DFT results

## cubic BAs (F-43m), Hf migration by the interstitial mechanism, path: the lowest for long-range travel, charge +2
r2SCAN meta-GGA results
remark: not checked against measurements
migration barrier at a hydrostatic volume change of -1.5%: 2.451 eV
migration barrier at a hydrostatic volume change of +1.5%: 2.361 eV
migration barrier at -2% biaxial strain in the (001) plane in the most favourable orientation: 2.431 eV
migration barrier at +2% biaxial strain in the (001) plane in the most favourable orientation: 2.304 eV
migration barrier at -1% strain under uniaxial stress along [110] in the most favourable orientation: 2.301 eV
migration barrier at +1% strain under uniaxial stress along [110] in the most favourable orientation: 2.223 eV

## 3C-SiC (F-43m), Se migration by the vacancy mechanism, path: the lowest for long-range travel, on Si's site, paired with a vacancy of Si, charge +1
r2SCAN meta-GGA results
remark: not checked against measurements
migration barrier at a hydrostatic volume change of -1.5%: 6.371 eV
migration barrier at a hydrostatic volume change of +1.5%: 5.930 eV
migration barrier at -2% biaxial strain in the (001) plane in the most favourable orientation: 6.517 eV
migration barrier at +2% biaxial strain in the (001) plane in the most favourable orientation: 5.611 eV
migration barrier at -1% strain under uniaxial stress along [110] in the most favourable orientation: 6.313 eV
migration barrier at +1% strain under uniaxial stress along [110] in the most favourable orientation: 6.060 eV

## cubic CaF₂, diffusion of calcium-site sodium via calcium vacancies, path: the lowest for long-range travel, charge -3
r2SCAN meta-GGA results
remark: the pair may not be bound; a rival form or path lies close; not checked against measurements
migration barrier at a hydrostatic volume change of -1.5%: 2.089 eV
migration barrier at a hydrostatic volume change of +1.5%: 1.920 eV
migration barrier at -2% biaxial strain in the (001) plane in the most favourable orientation: 1.977 eV
migration barrier at +2% biaxial strain in the (001) plane in the most favourable orientation: 1.694 eV
migration barrier at -1% strain under uniaxial stress along [110] in the most favourable orientation: 1.946 eV
migration barrier at +1% strain under uniaxial stress along [110] in the most favourable orientation: 1.946 eV

## rhombohedral LaAlO₃, interstitial palladium diffusion, path: the lowest for long-range travel, charge +2
r2SCAN meta-GGA results
remark: rough, as the host's stress is far from linear; a rival form or path lies close; depends on the cell's size; not checked against measurements
migration barrier at a hydrostatic volume change of -1.5%: 3.550 eV
migration barrier at a hydrostatic volume change of +1.5%: 3.371 eV

## GaP, interstitial chlorine diffusion, path: the lowest for long-range travel, charge -1
r2SCAN meta-GGA results
remark: a rival form or path lies close; not checked against measurements
migration barrier at a hydrostatic volume change of -1.5%: 0.637 eV
migration barrier at a hydrostatic volume change of +1.5%: 0.615 eV
migration barrier at -2% biaxial strain in the (001) plane in the most favourable orientation: 0.592 eV
migration barrier at +2% biaxial strain in the (001) plane in the most favourable orientation: 0.577 eV
migration barrier at -1% strain under uniaxial stress along [110] in the most favourable orientation: 0.572 eV
migration barrier at +1% strain under uniaxial stress along [110] in the most favourable orientation: 0.549 eV

## AlAs, diffusion of aluminum-site zinc via aluminum vacancies, path: the lowest for long-range travel, charge -4
r2SCAN meta-GGA results
remark: the pair may not be bound; a rival form or path lies close; not checked against measurements
migration barrier at a hydrostatic volume change of -1.5%: 1.749 eV
migration barrier at a hydrostatic volume change of +1.5%: 1.764 eV
migration barrier at +2% biaxial strain in the (001) plane in the most favourable orientation: 1.642 eV
migration barrier at -1% strain under uniaxial stress along [110] in the most favourable orientation: 1.700 eV
migration barrier at +1% strain under uniaxial stress along [110] in the most favourable orientation: 1.730 eV

## anatase TiO₂, interstitial nickel diffusion, path: the lowest for long-range travel, charge +2
r2SCAN meta-GGA results
remark: a rival form or path lies close; the supercell may bias an open shell's anisotropy; not checked against measurements
migration barrier at a hydrostatic volume change of -1.5%: 0.672 eV
migration barrier at a hydrostatic volume change of +1.5%: 0.616 eV
migration barrier at -2% biaxial strain in the (001) plane: 0.516 eV
migration barrier at +2% biaxial strain in the (001) plane: 0.768 eV
migration barrier at -1% strain under uniaxial stress along [100] in the most favourable orientation: 0.565 eV
migration barrier at +1% strain under uniaxial stress along [100] in the most favourable orientation: 0.620 eV

## BN (F-43m), interstitial tantalum diffusion, path: the lowest for long-range travel, charge +2
r2SCAN meta-GGA results
remark: a rival form or path lies close; not checked against measurements
migration barrier at a hydrostatic volume change of -1.5%: 2.437 eV
migration barrier at a hydrostatic volume change of +1.5%: 2.302 eV
migration barrier at -2% biaxial strain in the (001) plane in the most favourable orientation: 3.144 eV
migration barrier at +2% biaxial strain in the (001) plane in the most favourable orientation: 2.452 eV
migration barrier at -1% strain under uniaxial stress along [110] in the most favourable orientation: 2.513 eV
migration barrier at +1% strain under uniaxial stress along [110] in the most favourable orientation: 2.341 eV

## zinc-blende ZnS (F-43m), Pd migration by the interstitial mechanism, path: the lowest for long-range travel, charge 0
r2SCAN meta-GGA results
remark: not checked against measurements
migration barrier at a hydrostatic volume change of -1.5%: 0.416 eV
migration barrier at a hydrostatic volume change of +1.5%: 0.349 eV
migration barrier at -2% biaxial strain in the (001) plane in the most favourable orientation: 0.401 eV
migration barrier at +2% biaxial strain in the (001) plane in the most favourable orientation: 0.314 eV
migration barrier at -1% strain under uniaxial stress along [110] in the most favourable orientation: 0.377 eV
migration barrier at +1% strain under uniaxial stress along [110] in the most favourable orientation: 0.360 eV

## ZnSe, interstitial fluorine diffusion, path: the lowest for long-range travel, charge -1
r2SCAN meta-GGA results
remark: not checked against measurements
migration barrier at a hydrostatic volume change of -1.5%: 1.245 eV
migration barrier at a hydrostatic volume change of +1.5%: 1.263 eV
migration barrier at -2% biaxial strain in the (001) plane in the most favourable orientation: 1.174 eV
migration barrier at +2% biaxial strain in the (001) plane in the most favourable orientation: 1.164 eV
migration barrier at -1% strain under uniaxial stress along [110] in the most favourable orientation: 1.228 eV
migration barrier at +1% strain under uniaxial stress along [110] in the most favourable orientation: 1.192 eV

## alpha-quartz GeO2 (P3121), Hf migration by the interstitial mechanism, path: the lowest for long-range travel along one line, charge +4
r2SCAN meta-GGA results
remark: a rival form or path lies close; not checked against measurements
migration barrier at a hydrostatic volume change of -1.5%: 1.080 eV
migration barrier at a hydrostatic volume change of +1.5%: 1.033 eV
migration barrier at -2% biaxial strain in the (001) plane: 1.171 eV
migration barrier at +2% biaxial strain in the (001) plane: 0.913 eV
migration barrier at -1% strain under uniaxial stress along [100] in the most favourable orientation: 1.058 eV
migration barrier at +1% strain under uniaxial stress along [100] in the most favourable orientation: 1.020 eV

## θ-Al₂O₃ (C2/m), interstitial palladium diffusion, path: the lowest for long-range travel along one line, charge +2
r2SCAN meta-GGA results
remark: a rival form or path lies close; a doubtful electronic state; not checked against measurements
migration barrier at a hydrostatic volume change of -1.5%: 1.106 eV
migration barrier at a hydrostatic volume change of +1.5%: 0.952 eV
migration barrier at -1% strain under uniaxial stress along [100]: 1.122 eV
migration barrier at +1% strain under uniaxial stress along [100]: 0.944 eV